- MgZnSSe [P63mc], (10-10) surface, 3.5 Å film: DFT-HSE06 ionisation energy 6.57 eV
- Rh$_{3}$Ir(100) surface [I4/mmm], d$_{slab}$ = 5.7 Å: r2SCAN+SOC WF 5.07 eV
- InRbS$_{2}$ [R$\bar{3}$m]: vdW-DF-cx computed bandgap energy 1.88 eV
- Be2Si2PSbAs2 [P1]: DFT-r2SCAN formation energy -0.19 eV/atom
- PtCuNi$_{2}$Co [C2]: PET-OMat-S (machine-learned potential) bulk modulus B$_{0}$ 190 GPa
- InTl$_{4}$Br$_{5}$(110) surface [I4/m], d$_{slab}$ = 14.6 Å: DFT-PBEsol electron affinity 3.07 eV
- ordered Ba$_{0.5}$Sr$_{0.5}$Ge(010) surface [Pmc2$_{1}$], d$_{slab}$ = 18.8 Å: DFT-HSE06 D(E) averaged from about 0.2 eV below to about 0.2 eV above E$_{F}$ 0.457 states/eV per atom
- Ga$_{6}$P$_{4}$AsSb [Pm], neutral Va$_\text{P}$ (site 4 of 4), 24-site supercell, all Δμ = 0 relative to the elemental phases: DFT (LDA) (remark: doubtful: it includes the strain energy of another functional's geometry) energy of formation 3.02 eV
- cobalt dioxide, Ni$_\text{Co}$ in a sheet, site fraction 1/12: DFT-r2SCAN lattice constant a 2.777 Å, thickness between the outermost atoms 1.872 Å, doped-site bond distance d$_{avg}$, averaged over the 6 nearest neighbours 1.862 Å, per-atom area change ΔA/A$_{0}$ 0.054 %
- Al$_{2}$W$_{3}$Zr$_{3}$C$_{4}$ [P$\bar{3}$m1], neutral Va$_\text{Al}$, 48-site supercell, all Δμ = 0 relative to the elemental phases: PET-MAD-S 1.6 (machine-learned potential) energy of formation 2.97 eV
- InAl$_{7}$B$_{2}$N$_{4}$As$_{6}$ [Pm]: SevenNet-0 (machine-learned potential) (remark: doubtful: it relaxed to a cell whose proportions differ from the given one's by over 8%) cell volume per atom 16.4 Å^3/atom
- Ga$_{4}$Cu$_{3}$La [P4/mmm], neutral Va$_\text{Cu}$ (5-fold site), 32 atoms/cell: r2SCAN+SOC D(E) averaged from about 0.4 eV below to about 0.4 eV above E$_{F}$ 0.411 states/eV per atom